vdW-DF-cx run on cubic SrCu (Pm-3m, No. 221) finished: computed band gap = 0.00 eV
DFT (PBEsol) run on CsCl-type cesium bromide (Pm-3m, No. 221), biaxially strained by -0.8% in the (110) plane finished: volume = 37.9 Å³ per atom